Computed values

formula & space group & system & method & remark & result \\
\hline
gas-phase ion-pair process e⁻ + Zn(OH)2 → Zn(OH)⁺ + OH⁻ + e⁻ & - & - & ωB97M-V//ωB97X-D3(BJ) & not checked against measurements & 0 K thermochemical threshold energy 11.13 eV \\
otherwise H-covered (11-20) surface of 4H-SiC & - & reaction H(g) + NH2* → NH* + H2(g) (abstraction by a radical) at a surface Si atom, H adsorbed on a neighbouring C atom, 1.07 nm² slab cell & ωB97M-V//r²SCAN+rVV10 with a CCSD(T) cluster correction & not checked against measurements & adsorption energy before reaction, E(adsorbed) − E(separated) 0.01 eV; ΔE_rxn from the separated reactants to the separated products 0.27 eV; reaction energy from separated reactants to adsorbed products, before desorption 0.20 eV; E_des (product) 0.07 eV \\
amorphous gallium zinc oxide with an atomic Ga:Zn ratio of 1:5 & - & Zn atom (bonded to 5 O; 3.84 Å from the defect) at interstitial H (charge -1; as H on metal; nearest metals Zn at 1.6 Å, Zn at 1.8 Å, Zn at 1.9 Å, Zn at 3.3 Å and Zn at 3.4 Å) & LAK on r²SCAN geometries & such values missed their lab check; a learned potential made the glass; usually not the lowest form at this charge & zinc-67 quadrupolar coupling C_Q -16.6 MHz \\
dissociation of Al(Me-amd)Cl2* to Al(Me-amd)Cl* and Cl* on Al/Sc-terminated Al3Sc(111) & - & Me-amd: N,N'-dimethylacetamidinate & rev-vdW-DF2 & this method missed its lab check; a pose with a barely broken bond is lower; an earlier saddle may be higher; the top lies below the separated reactants or products & reaction barrier measured from the adsorbed reactant -0.09 eV \\
SiO2 on strain-relaxed Si0.75Ge0.25(001) & - & Si atom (bonded to 4 O at 1.61 to 1.64 Å; 1.4 Å into the amorphous SiO2 from the interface) in a stack & r²SCAN ΔSCF on HSE06 geometries & atoms' shifts narrowly missed their lab check; one small model of the interface; the alloy is an ordered stand-in; the frozen core made Si's shifts 12% too large in test molecules; includes this model's interface dipole & EB − ⟨EB⟩ for Si 2p (average taken inside the Si0.75Ge0.25) 3.54 eV \\
Ag adsorbed on free-standing single-layer 2H-MoSe2 & - & - & rev-vdW-DF2 & such values missed their lab check & trap level Et − Ev (0/+1) 0.47 eV; donor ionization energy (0/+1) 1.03 eV; (+1/0) charge transition level relative to the vacuum level -5.07 eV; acceptor ionization energy (-1/0) 1.54 eV; trap depth Ec − Et (-1/0) -0.04 eV; (0/-1) charge transition level relative to the vacuum level -4.00 eV \\
fragmentation [RhO]⁺ → [Rh]⁺ + O (gas phase) & - & - & ωB97M-V//ωB97X-D3(BJ) & not checked against measurements; unsure, as CCSD(T) disagrees; an atom's spin-orbit lowering may be too small & E_diss at 0 K 2.56 eV \\
N on O's site with added H near the interface of amorphous Al2O3 on amorphous InGaZnO4 & - & 2.5 Å into the amorphous InGaZnO4 from interface 1 & r²SCAN & one site in one model; includes a wider rearrangement of the stack; its depth differs with its charge; the passivant doesn't stay bonded at the defect; not checked against measurements & detachment energy of hydrogen as a free atom, with the charge state staying at +3 3.47 eV; binding energy Eb referenced to an isolated H atom, positive for a bound state, for the Fermi level at the valence band maximum of amorphous InGaZnO4 4.61 eV \\
β-Si3N4 & P63/m & P on Si's site, net spin 0 μB at charge +1 and 1 μB at charge 0 & HISS & one charge is never the lowest (negative U); this method missed its lab check & trap level Et − Ev (0/+1) 5.37 eV; donor ionization energy (0/+1) 1.26 eV \\
the gas-phase dissociative ionization e⁻ + HfEtCl3 → HfEtCl2⁺ (rearranged) + Cl + 2 e⁻ & - & - & CCSD(T)//ωB97X-D3(BJ) & not checked against measurements & 0 K thermochemical threshold energy 12.17 eV \\
Pca21-phase ZrO2 with Nb on 12.5% and vacancies on 3.12% of the cation sites, the vacancies compensating the dopant charge & - & mechanically free, single SQS configuration Zr27Nb4O64, uniform polarization flip, spacer layers turn polar and polar layers turn into spacers & r²SCAN & the same calculation in r2SCAN+rVV10 missed its lab check; real films switch at far lower fields & intrinsic coercive field from the maximum slope of the switching path, forward 8.5 MV/cm; intrinsic coercive field from the maximum slope of the switching path, backward 5.9 MV/cm \\
gas-phase proton-transfer reaction IrF6 + CH3OH → Ir(CH3O)F5 + HF & - & - & PW6B95-D3(BJ)//ωB97X-D3(BJ) & the same calculation in ωB97M-V missed its lab check on transition metals' reaction enthalpies; strong spin-orbit coupling is left out & H(products) − H(reactants) at 298 K -69.4 kJ/mol \\
gaseous PtCl2⁺ & - & quartet, cation of: platinum dichloride & r²SCAN-D4//ωB97X-D3(BJ) & - & ΔE_elec (doublet − quartet) 0.14 eV \\
freestanding (001)-oriented film of θ-phase Al2O3 (C2/m, 6 cation layers thick) & - & indexed on a 11.8 × 2.9 × 5.6 Å cell, 2×1 cell, with 2 × (O replaced by 2 F) on each face per 34 Å² cell & r²SCAN+rVV10 & not checked against measurements & mean cation q_Bader (cation layer 1 from the surface, two-face average) 2.52 e; mean cation q_Bader (cation layer 2 from the surface, two-face average) 2.50 e; mean cation q_Bader (cation layer 3 from the surface, two-face average) 2.50 e \\
tetragonal (P42/nmc) HfO2 with Gd on 6.25% of the cation sites, Ce on 3.12% of the cation sites and compensating vacancies on 1.56% of the O sites & - & stress-free, one quasi-random Hf29Gd2CeO63 cell & r²SCAN+rVV10 & the tetragonal cell is distorted, and is tetragonal only on average & mass per unit volume 10.258 g/cm^3 \\
w-ZnO with 12.5% In and 6.25% compensating vacancies on the cation sublattice & - & σ = 0, single SQS configuration, Zn39In6O48 & HSE & not checked against measurements & unit-cell dimension a 3.308 Å; c 5.175 Å \\
InGaZnO4 (IGZO) & P2/m, no. 10 & Ga_Zn-Zn_Ga complex, Ga and Zn ordered in rows, charge +1, spin 1/2, about C1 symmetry, nucleus: O with 1 Zn at 1.97 Å and 3 In at 2.17 to 2.19 Å, 2.92 Å from the atom with the most spin & r²SCAN on HSE06 geometries & - & CQ(¹⁷O) -0.76 MHz; site spin magnetisation (Voronoi-cell integration) 0.038 electrons \\
gadolinium-doped wurtzite Ga0.75Sc0.25N (2.08% of cation sites) & - & σ = 0, single SQS configuration, Ga35Sc12GdN48 & DFT-LDA & not checked against measurements & unit-cell dimension a 3.252 Å; c 5.159 Å \\
gaseous BCl2(NHMe)⁻ & - & doublet, anion of: dichloro(methylamino)borane & ωB97X-D3(BJ) & the ion is at best metastable & zero point energy (ZPE) 1.629 eV \\
clean NiSi(010) (Pnma setting, b the shortest axis) & - & surface Ni atom (bonded to 4 Si, and to Cl of the adsorbate; 0.2 Å above the adsorbate-free surface's top heavy atom; one of 2 alike) beside intact adsorbed SiH2Cl2, areal coverage of 0.89 per square nanometer & r²SCAN+rVV10 & the thin slab distorts; the surface is metastable, as it has a lower form; at best metastable, as a reacted form is lower & d_min(Ni–Si) 2.24 Å; largest bond length d(Ni–Si) 2.37 Å; interatomic distance of the Ni-Cl bond (substrate to adsorbate) 2.33 Å \\
wurtzite Al0.75Sc0.25N with Zr on 6.25% of the cation sites and compensating vacancies on 2.08% of the cation sites & - & stress-free, one quasi-random Al32Sc12Zr3N48 cell & r²SCAN+rVV10 & - & V/N_cation 22.92 Å3; axial ratio c/a 1.506; ⟨u⟩ 0.4037 \\
aqueous equilibrium [Ce(H2O)8]³⁺ + Br⁻ ⇌ [CeBr(H2O)8]²⁺ & - & - & PBE0-D3(BJ)/SMD//B3LYP-D4 with 12 explicit outer waters & the same calculation in ωB97M-V/SMD missed its lab check; the method's mean absolute error on like measurements is 2.2 log units & decadic logarithm of the complexation constant at 25 °C -4.7 \\
two-atom system of uncharged Mg and Mo in free space & - & pair energy minus the sum of the isolated-atom energies, lowest state found & scalar-relativistic Hartree-Fock & not checked against measurements & pair interaction energy at an interatomic distance of 0.2 Å 9423.4 eV; pair interaction energy at an interatomic distance of 0.25 Å 5807.4 eV; pair interaction energy at an interatomic distance of 0.3 Å 3783.9 eV; pair interaction energy at an interatomic distance of 0.35 Å 2601.1 eV; pair interaction energy at an interatomic distance of 0.4 Å 1870.3 eV; pair interaction energy at an interatomic distance of 0.45 Å 1378.3 eV \\
an O vacancy near the interface of amorphous ZrO2 on amorphous Al2O3 & - & 5.7 Å into the amorphous ZrO2 from interface 1, at a site bonded to 3 Zr & r²SCAN & one site in one model; a lower structure may be missing; the same calculation in HSE06 missed its lab check & effective Hubbard correlation energy U of the defect at charge +1 0.23 eV \\